Simulation summary

Q: What does r2SCAN+rVV10 give for Sc,Cl-codoped t-Hf₀.₅Zr₀.₅O₂ (P42/nmc) with 6.25% Sc on the cation sublattice and 3.12% Cl on the anion sublattice (stress-free, Hf₁₅Zr₁₅Sc₂O₆₂Cl₂ SQS supercell, one configuration) (remark: the tetragonal cell is distorted, and is tetragonal only on average)?
A: The volume per cation site is 34.25 Å³.